At the TPSS level, SnGe2 (No. 156) shows a N(E) within ~0.4 eV of E_F of 0.092 states/eV per atom.
According to PBE+rVV10L, a neutral Cd self-interstitial in ordered CdS0.5Se0.5 (No. 166) (28-atom cell) has a N(E) within ~0.4 eV of E_F of 0.110 states/eV per atom.
According to MS2, Rh2CoFeSc2 (No. 12) has a N(E) within ~0.4 eV of E_F of 0.675 states/eV per atom, a spin polarization near the Fermi level of 0.64 % and a largest atomic spin magnetic moment of 2.475 Bohr magnetons.
According to DFT-PBEsol, In substituting for Pb in PbGe3 (No. 186) (1 in 8) (remark: doubtful) has a N(E) within ~0.4 eV of E_F of 0.171 states/eV per atom.